Simulation summary

CH3N(CH)NH2* → CH3NCH* + NH2* on Rh(111) / rev-vdW-DF2 / N-N distance in the transition state (breaking bond): 1.87 Å / magnitude of the transition state's imaginary frequency (rigid slab): 376 cm-1 / net Bader charge on the adsorbate in the transition state: -0.22 e / zero-point correction to the forward barrier: -0.08 eV